Simulation summary

With PBE, we obtain for TaSiCSn [Pmm2, no. 25] (uniaxial [001] strain of -0.5%) a density of states within about 0.2 eV of the Fermi level of 0.629 states/eV per atom. Calculations on TaW [Cmmm, no. 65] with rev-vdW-DF2 yield a density of states within about 0.2 eV of the Fermi level of 0.741 states/eV per atom and a mean Fermi velocity of 6.444 10⁵ m/s. With rev-vdW-DF2, we obtain for VPbS2 [P6_3/mmc, no. 194] ((11-20) biaxial strain, ε = -1%) (remark: doubtful) a density of states within about 0.2 eV of the Fermi level of 0.368 states/eV per atom. With LDA, we obtain for Hf3Nb3C4 [P3m1, no. 156] (at p = 5 GPa) a density of states within about 0.2 eV of the Fermi level of 0.506 states/eV per atom. With PW91, we obtain for Zr3WRu2Si3 [Amm2, no. 38] ((001) biaxial strain, ε = -1.5%) a density of states within about 0.2 eV of the Fermi level of 0.373 states/eV per atom. With r²SCAN, we obtain for CaCu5-type ThNi5 ((0001) biaxial strain, ε = +1.5%) a density of states within about 0.2 eV of the Fermi level of 0.789 states/eV per atom, a spin polarisation near the Fermi level of -52.14 % and a largest spin moment on one atom of 0.366 μB. With PBE, we obtain for SrVS3 [P6_3/mmc, no. 194] (cell parameters taken from BaVS3) a density of states within about 0.2 eV of the Fermi level of 0.718 states/eV per atom, a spin polarisation near the Fermi level of 80.41 % and a largest spin moment on one atom of 0.790 μB. Calculations on NiRu [Pmm2, no. 25] (cell parameters taken from NiFe) with r²SCAN yield a density of states within about 0.2 eV of the Fermi level of 1.077 states/eV per atom. Calculations on NiCoSi4 [P4/mmm, no. 123] with BLYP yield a density of states within about 0.2 eV of the Fermi level of 0.185 states/eV per atom. Calculations on PdNiSi2 [Pmc2_1, no. 26] (uniaxial [100] strain of -0.8%) with PBE yield a density of states within about 0.2 eV of the Fermi level of 0.281 states/eV per atom. Calculations on VWSi4 [Cmmm, no. 65] with PBE yield a density of states within about 0.2 eV of the Fermi level of 0.324 states/eV per atom. Calculations on MnNiAl2 [P4/mmm, no. 123] with LDA yield a density of states within about 0.2 eV of the Fermi level of 0.475 states/eV per atom, a mean Fermi velocity of 4.227 10⁵ m/s, a spin polarisation near the Fermi level of -32.51 % and a largest spin moment on one atom of 1.856 μB. Calculations on PdCoOSe [R3m, no. 160] with PBEsol yield a density of states within about 0.2 eV of the Fermi level of 0.708 states/eV per atom and a mean Fermi velocity of 1.978 10⁵ m/s. Calculations on ZrCuHg2 [F-43m, no. 216] ((001) biaxial strain, ε = +1%) with r²SCAN yield a density of states within about 0.2 eV of the Fermi level of 0.394 states/eV per atom, a mean Fermi velocity of 5.958 10⁵ m/s, an energy relative to the unstrained cell of 0.225 meV/atom and a mean in-plane stress, positive in tension of 0.358 GPa. With r²SCAN, we obtain for PtNiAl3 [P3m1, no. 156] a density of states within about 0.2 eV of the Fermi level of 0.193 states/eV per atom. With PBE, we obtain for HfZrW2Re2 [Imm2, no. 44] a density of states within about 0.2 eV of the Fermi level of 0.637 states/eV per atom. With PBEsol, we obtain for TiWO4 [I-4m2, no. 119] ((001) biaxial strain, ε = -0.75%) a density of states within about 0.2 eV of the Fermi level of 0.287 states/eV per atom, an energy relative to the unstrained cell of 3.014 meV/atom and a mean in-plane stress, positive in tension of -5.833 GPa. Calculations on Ga4Sb3As [P-43m] with revPBE (remark: doubtful) yield a density of states within about 0.2 eV of the Fermi level of 0.017 states/eV per atom. Calculations on Ba2CuS3 [P-6, no. 174] with PBE yield a density of states within about 0.2 eV of the Fermi level of 0.664 states/eV per atom, a spin polarisation near the Fermi level of -39.63 % and a largest spin moment on one atom of 0.328 μB. Calculations on AlB2-type yttrium diboride [P6/mmm, no. 191] (uniaxial [1-100] strain of +1.5%) with PBEsol yield a density of states within about 0.2 eV of the Fermi level of 0.319 states/eV per atom, a mean Fermi velocity of 6.117 10⁵ m/s, an energy relative to the unstrained cell of 2.746 meV/atom and a uniaxial stress, positive in tension of 5.246 GPa. Calculations on BaAs2 [P6/mmm, no. 191] with PW91 yield a density of states within about 0.2 eV of the Fermi level of 0.491 states/eV per atom. Experimentally, unstrained Tm (hexagonal, P63/mmc) has an ordered moment of 7 μB (for Tm, neutron diffraction). With PBE, we obtain for hexagonal close-packed thulium (uniaxially strained by -3% along [11-20], zero transverse strain) a density of states within about 0.2 eV of the Fermi level of 10.92 states/eV per atom, a mean Fermi velocity of 0.353 10⁵ m/s, a spin polarisation near the Fermi level of -91.63 % and a largest spin moment on one atom of 1.214 μB. With PBEsol, we obtain for ZrCo3B2 [P6/mmm] a density of states within about 0.2 eV of the Fermi level of 0.517 states/eV per atom. Calculations on a 2D sheet of Re2Se3S with MS2 yield a density of states within about 0.2 eV of the Fermi level of 0.258 states/eV per atom.